At the HSE06 level, Mg2GeSe4 (Fd-3m) shows a ΔHf of -0.8 eV/atom.

According to HSE06, Y2Zn2Cd (P4/mbm) has a ΔHf of -0.4 eV/atom.

According to MACE-MPA-0 (machine-learned potential), Hg4BeSe2Te3 (R3m) has a ΔHf of -0.1 eV/atom.

At the PBEsol level, YSc4N5 (R-3m) shows a ΔHf of -2.0 eV/atom.

At the PET-OMAD-S+D3(BJ) (machine-learned potential) level, InAl4P4As (I-4) shows a ΔHf of -0.4 eV/atom.

At the HSE06 level, Fe5Ni6Si (C2/m) (remark: doubtful: it includes the strain energy of another functional's geometry) shows a ΔHf of -0.3 eV/atom.

According to PBEsol, NaAu3ZrTe4 (Ima2) has a ΔHf of -0.4 eV/atom.

At the PET-OMAD-S (machine-learned potential) level, V2Pt3 (I4/mmm) shows a ΔHf of -0.6 eV/atom.

At the SevenNet-l3i5 (machine-learned potential) level, TiHf2NbO8 (Cm) shows a ΔHf of -3.1 eV/atom.

At the BEEF-vdW level, MgSc2Zr (P4/mmm) shows a ΔHf of 0.0 eV/atom.

At the PBEsol level, Nb2NiBi (P21/m) shows a ΔHf of 0.1 eV/atom.

At the HSE06 level, LiGe2P3 (Cc) (remark: doubtful: it includes the strain energy of another functional's geometry) shows a ΔHf of -0.2 eV/atom.

According to HSE06, LaAuZn2Si (Imm2) (remark: doubtful: it includes the strain energy of another functional's geometry) has a ΔHf of -0.6 eV/atom.

At the r2SCAN+rVV10 level, TiMoHfO9 (P4mm) (remark: doubtful: it includes the strain energy of another functional's geometry) shows a ΔHf of -2.0 eV/atom.

According to MACE-MPA-0+D3(BJ) (machine-learned potential), MgHgS2 (C2/c) has a ΔHf of -0.9 eV/atom.

At the LDA level, Co3PtCu3 (Imm2) (remark: doubtful: it includes the strain energy of another functional's geometry) shows a ΔHf of 0.1 eV/atom.